underdense amorphous InGaZnO4 of density 5.53 g/cm³, Zn atom (bonded to 4 O; 3.84 Å from the defect) at interstitial H (charge -1; as H on metal; nearest metals Ga at 1.7 Å, Zn at 1.8 Å, Zn at 2.1 Å, Zn at 3.3 Å and Ga at 3.7 Å) by HSE06 on r2SCAN geometries (remark: such values missed their lab check; a learned potential made the glass; usually not the lowest form at this charge; includes a lasting rearrangement of the glass) → nuclear quadrupole coupling constant C_Q of ⁶⁷Zn -27.8 MHz